Formula	Case	Functional	Remark	Result
surface-hydroxylated (0001) α-Al2O3 (areal density of bridging OH = 15.3 nm⁻²)	surface O atom (bonded to H and Al, and to Al of the adsorbate; donating 2 H bonds to O; 0.2 Å above the adsorbate-free surface's top heavy atom) beside the adsorbed product of the step O-H* + O-AlEt2* → (O)2AlEt* + C2H6 (earlier: AlEt3 monomer binds at O-H and loses Et as C2H6), areal coverage of 0.73 per square nanometer	r2SCAN ΔSCF on r2SCAN+rVV10 geometries	its lab check passed, but had no case like this; the product may have lower forms	O 1s XPS binding energy referred to the vacuum level of the surface before adsorption and calibrated to a single measured peak 536.27 eV; EB(O 1s) − EB(substrate O 1s) 2.03 eV; initial-state contribution to the O 1s core-level shift relative to the substrate peak 1.42 eV; ΔBE_final(O 1s) vs. substrate peak 0.61 eV
SiO2(101) (α-cristobalite, single SiOH: 4.9 nm⁻²)	O atom (in C3H11HfO6Ti; bonded to H and Hf; one of 2 alike) of the adsorbed product of the step Hf-O-H* + Ti(OMe)4 → Hf-O-Ti(OMe)3* + MeOH (earlier: HfCl4 binds at O-H and loses Cl as HCl, then H2O replaces the grafted group's Cl with OH, releasing HCl (three times)), areal coverage of 0.61 per square nanometer	HSE06 ΔSCF on r2SCAN+rVV10 geometries	its lab check passed, but had no case like this; the product may have lower forms	O 1s XPS binding energy referred to the vacuum level of the surface before adsorption and calibrated to a single measured peak 537.41 eV; EB(O 1s) − EB(substrate O 1s) -0.54 eV
O(2×1)/Mo(110) with threefold-hollow adsorption at θ_O = 0.5	O atom (bonded to C, and to Mo of the surface) of intact adsorbed tricarbonyl(1,3-cyclohexadiene)ruthenium, areal coverage of 0.89 per square nanometer	PBEsol ΔSCF on r2SCAN+rVV10 geometries	its lab check passed, but had no case like this; at best metastable, as a reacted form is lower	O 1s binding energy (referenced to the Fermi level, calibrated to one measured line) 531.41 eV
gaseous tetrakis(tert-butoxo)hafnium (Hf(OtBu)4)	O atom (bonded to C and Hf; one of 4 alike), isolated molecule	PBEsol ΔSCF on r2SCAN+rVV10 geometries	its lab check passed, but lacked some of these elements	oxygen 1s ionisation energy referred to the vacuum level and calibrated against one measured line 536.35 eV; XPS chemical shift of O 1s vs. O bonded to 2 H in H2O(g) -3.55 eV
monoclinic HfO2(-111) hydroxylated to 2.3 bridged and 2.3 terminal OH groups/nm²	O atom (bonded to C; accepting an H bond from O; one of 2 alike) of intact adsorbed Mo(CO)6, areal coverage of 0.76 per square nanometer	HSE06 ΔSCF on r2SCAN+rVV10 geometries	its lab check passed, but had no case like this; a bond of the surface opens	O 1s XPS binding energy referred to the vacuum level of the surface before adsorption and calibrated to a single measured peak 538.41 eV; EB(O 1s) − EB(substrate O 1s) 3.21 eV
OH/H-terminated Si(100)-(2×1) (one of each per dimer, all OH on the same side of the dimer row)	surface O atom (bonded to H and Si, and to Al of the adsorbate; donating an H bond to O; 0.1 Å below the adsorbate-free surface's top heavy atom) beside intact adsorbed AlCl3, areal coverage of 0.85 per square nanometer	PBEsol ΔSCF on r2SCAN+rVV10 geometries	its lab check passed, but had no case like this	O 1s XPS binding energy referred to the vacuum level of the surface before adsorption and calibrated to a single measured peak 537.70 eV
OH/H2O-terminated GaN(0001) (3:1, one adsorbate on each top Ga atom)	surface O atom (bonded to H and Ga; accepting an H bond from O; 0.1 Å below the adsorbate-free surface's top heavy atom) beside the adsorbed product of the step O-H* + HfCl4 → O-HfCl3* + HCl, areal coverage of 0.95 per square nanometer	HSE06 ΔSCF on r2SCAN+rVV10 geometries	its lab check passed, but had no case like this; the slab has an unscreened polarization field; the surface is metastable, as it has a lower form; the slab's own field lowers the top's lines by roughly 0.2 eV against the substrate's; the product may have lower forms	O 1s XPS binding energy referred to the vacuum level of the surface before adsorption and calibrated to a single measured peak 536.07 eV
(2×2)-O/Ru(0001) (0.25 ML, hcp hollow)	surface O atom (bonded to Ru, and to C of the adsorbate; 1.0 Å above the adsorbate-free surface's top heavy atom) beside reacted hexafluorobutadiene (split into F (on Ru) and C4F5 (on O and Ru)), areal coverage of 0.99 per square nanometer	RPBE ΔSCF on r2SCAN+rVV10 geometries	its lab check passed, but had no case like this; other products may be lower	O 1s binding energy (referenced to the Fermi level, calibrated to one measured line) 531.77 eV
clean Rh(111)	O atom (in O2; bonded to O, and to Rh of the surface) of reacted O3 (split into O (on Rh) and O2 (on Rh)), areal coverage of 1.01 per square nanometer	PBEsol ΔSCF on r2SCAN+rVV10 geometries	other products may be lower	O 1s binding energy (referenced to the Fermi level, calibrated to one measured line) 530.77 eV
clean Ir(111)	O atom (bonded to S) of intact adsorbed SO2, areal coverage of 0.98 per square nanometer	r2SCAN ΔSCF on r2SCAN+rVV10 geometries	-	O 1s binding energy (referenced to the Fermi level, calibrated to one measured line) 529.97 eV
monoclinic HfO2(010) between TiN(001) electrodes	mean line of the regular O atoms 3 to 5.5 Å from the metal in the monoclinic HfO2(010) in a stack	r2SCAN ΔSCF	one small model of the interface; the stack has a lower, rebuilt form; the oxide's binding energies are probably too high	O 1s binding energy relative to the Fermi level, calibrated to one measured line 531.34 eV
clean Cu(111)	O atom (bonded to C, and to Cu of the surface) of intact adsorbed HCOOH, areal coverage of 1.14 per square nanometer	PBEsol ΔSCF on r2SCAN+rVV10 geometries	-	O 1s binding energy (referenced to the Fermi level, calibrated to one measured line) 532.23 eV
bare a-InGaZnO4 surface	O atom (bonded to C) of intact adsorbed CO, areal coverage of 0.86 per square nanometer	PBEsol ΔSCF on r2SCAN+rVV10 geometries	its lab check passed, but had no case like this; one small patch, and a learned potential made the glass; a bond of the surface opens	O 1s XPS binding energy referred to the vacuum level of the surface before adsorption and calibrated to a single measured peak 536.74 eV; EB(O 1s) − EB(substrate O 1s) 0.66 eV
gaseous benzaldehyde	O atom (bonded to C), in the isolated-molecule limit	PBEsol ΔSCF on r2SCAN+rVV10 geometries	-	oxygen 1s ionisation energy referred to the vacuum level and calibrated against one measured line 537.50 eV; XPS chemical shift of O 1s vs. O bonded to 2 H in H2O(g) -2.40 eV
hydroxylated MgO(111), with 13.1 bridging OH per nm²	surface O atom (bonded to H and 3 Mg, and to Hf of the adsorbate; 0.2 Å above the adsorbate-free surface's top heavy atom; one of 2 alike) beside the adsorbed product of the step O-H* + HfCl4 → O-HfCl3* + HCl, coverage 1.09 per nm²	PBEsol ΔSCF on r2SCAN+rVV10 geometries	its lab check passed, but had no case like this; the product may have lower forms	O 1s XPS binding energy referred to the vacuum level of the surface before adsorption and calibrated to a single measured peak 534.61 eV; EB(O 1s) − EB(substrate O 1s) 2.25 eV
clean Ge(100)-p(2×2) with buckled dimers	O atom (bonded to C, and to Ge of the surface) of intact adsorbed acetic acid, areal coverage of 0.78 per square nanometer	PBEsol ΔSCF on r2SCAN+rVV10 geometries	less sure, as electrons probably drifted into a level that the hole pulls down	O 1s XPS binding energy referred to the vacuum level of the surface before adsorption and calibrated to a single measured peak 538.05 eV